Simulation summary

When an isolated Rb⁰–Ba⁰ atom pair (lowest-lying state found, measured from the free-atom dissociation limit) is calculated with scalar-relativistic PBE0 (remark: not checked against measurements), the interaction energy (1.4 Å apart) is 68.76 eV, the interaction energy (1.5 Å apart) is 49.92 eV, the interaction energy (1.6 Å apart) is 36.26 eV, the interaction energy (1.8 Å apart) is 19.57 eV, the interaction energy (2 Å apart) is 10.86 eV and the interaction energy (2.2 Å apart) is 6.071 eV.
We ran scalar-relativistic CCSD(T) on an isolated Ne⁰–Rb⁰ atom pair (lowest-lying state found, measured from the free-atom dissociation limit) (remark: not checked against measurements) and found that its interaction energy (0.5 Å apart) is 782.8 eV, its interaction energy (0.6 Å apart) is 460.9 eV, its interaction energy (0.7 Å apart) is 272.2 eV, its interaction energy (0.8 Å apart) is 163.6 eV, its interaction energy (0.9 Å apart) is 102.8 eV and its interaction energy (1 Å apart) is 67.82 eV.
When an isolated pair of neutral Be and V atoms (lowest electronic state found, relative to the separate atoms) is calculated with scalar-relativistic r²SCAN (remark: not checked against measurements; r2SCAN's free V atom has a configuration that isn't the lowest in CCSD(T)), the interaction energy (1.2 Å apart) is 8.278 eV, the interaction energy (1.3 Å apart) is 6.061 eV, the interaction energy (1.4 Å apart) is 4.076 eV, the interaction energy (1.5 Å apart) is 2.636 eV, the interaction energy (1.6 Å apart) is 1.495 eV and the interaction energy (1.8 Å apart) is 0.131 eV.
We ran scalar-relativistic ωB97M-V on an isolated Cd⁰–Re⁰ atom pair (lowest-lying state found, measured from the free-atom dissociation limit) (remark: not checked against measurements) and found that its interaction energy (0.4 Å apart) is 8015.4 eV, its interaction energy (0.45 Å apart) is 5535.5 eV, its interaction energy (0.5 Å apart) is 3931.6 eV, its interaction energy (0.6 Å apart) is 2139.3 eV, its interaction energy (0.7 Å apart) is 1226.7 eV and its interaction energy (0.8 Å apart) is 718.1 eV.
When an isolated Se⁰–Zr⁰ atom pair (lowest-lying state found, measured from the free-atom dissociation limit) is calculated with scalar-relativistic LDA (remark: not checked against measurements), the interaction energy (0.7 Å apart) is 645.7 eV, the interaction energy (0.8 Å apart) is 395.1 eV, the interaction energy (0.9 Å apart) is 252.8 eV, the interaction energy (1 Å apart) is 164.7 eV, the interaction energy (1.1 Å apart) is 107.7 eV and the interaction energy (1.2 Å apart) is 70.20 eV.
We ran scalar-relativistic CCSD(T) on an isolated K⁰–Cr⁰ atom pair (lowest-lying state found, measured from the free-atom dissociation limit) (remark: not checked against measurements) and found that its interaction energy (0.2 Å apart) is 8744.5 eV, its interaction energy (0.25 Å apart) is 5500.4 eV, its interaction energy (0.3 Å apart) is 3605.2 eV, its interaction energy (0.35 Å apart) is 2443.5 eV, its interaction energy (0.4 Å apart) is 1701.9 eV and its interaction energy (0.45 Å apart) is 1225.0 eV.
We ran scalar-relativistic LDA on an isolated Cr⁰–Xe⁰ atom pair (lowest-lying state found, measured from the free-atom dissociation limit) (remark: not checked against measurements) and found that its interaction energy (2.2 Å apart) is 1.384 eV, its interaction energy (2.4 Å apart) is 0.467 eV, its interaction energy (2.6 Å apart) is 0.080 eV, its interaction energy (2.8 Å apart) is -0.072 eV, its interaction energy (3 Å apart) is -0.124 eV and its interaction energy (3.25 Å apart) is -0.132 eV.
When an isolated Cu⁰–Kr⁰ atom pair (lowest-lying state found, measured from the free-atom dissociation limit) is calculated with scalar-relativistic LDA (remark: not checked against measurements), the interaction energy (0.25 Å apart) is 10589.0 eV, the interaction energy (0.3 Å apart) is 6951.1 eV, the interaction energy (0.35 Å apart) is 4595.4 eV, the interaction energy (0.4 Å apart) is 3177.4 eV, the interaction energy (0.45 Å apart) is 2282.2 eV and the interaction energy (0.5 Å apart) is 1663.5 eV.
We ran scalar-relativistic Hartree-Fock on an isolated Cd⁰–Ba⁰ atom pair (lowest-lying state found, measured from the free-atom dissociation limit) (remark: not checked against measurements) and found that its interaction energy (0.8 Å apart) is 754.9 eV, its interaction energy (0.9 Å apart) is 478.8 eV, its interaction energy (1 Å apart) is 303.8 eV, its interaction energy (1.1 Å apart) is 195.7 eV, its interaction energy (1.2 Å apart) is 129.3 eV and its interaction energy (1.3 Å apart) is 87.74 eV.
When an isolated Si⁰–Ta⁰ atom pair (lowest-lying state found, measured from the free-atom dissociation limit) is calculated with scalar-relativistic r²SCAN (remark: not checked against measurements; lacks spin-orbit coupling, which matters here), the interaction energy (1.5 Å apart) is 10.97 eV, the interaction energy (1.6 Å apart) is 5.802 eV, the interaction energy (1.8 Å apart) is 0.011 eV, the interaction energy (2 Å apart) is -2.392 eV and the interaction energy (2.2 Å apart) is -3.177 eV.
When an isolated He⁰–Hf⁰ atom pair (lowest-lying state found, measured from the free-atom dissociation limit) is calculated with scalar-relativistic ωB97M-V (remark: not checked against measurements; lacks spin-orbit coupling, which matters here), the interaction energy (1.2 Å apart) is 9.185 eV, the interaction energy (1.3 Å apart) is 5.901 eV, the interaction energy (1.4 Å apart) is 3.791 eV, the interaction energy (1.5 Å apart) is 2.456 eV, the interaction energy (1.6 Å apart) is 1.626 eV and the interaction energy (1.8 Å apart) is 0.808 eV.
We ran scalar-relativistic LDA on an isolated Cu⁰–Ga⁰ atom pair (lowest-lying state found, measured from the free-atom dissociation limit) (remark: not checked against measurements) and found that its interaction energy (0.6 Å apart) is 766.7 eV, its interaction energy (0.7 Å apart) is 448.2 eV, its interaction energy (0.8 Å apart) is 265.8 eV, its interaction energy (0.9 Å apart) is 160.5 eV, its interaction energy (1 Å apart) is 95.84 eV and its interaction energy (1.1 Å apart) is 57.14 eV.